Simulation summary

Fe₅Co₃B₈ [Pmm2, #25] / PBEsol / ΔEf -0.45 eV atom⁻¹
ordered CdSiSb₀.₅As₁.₅ [C2, #5] / HSE06 / ΔEf -0.14 eV atom⁻¹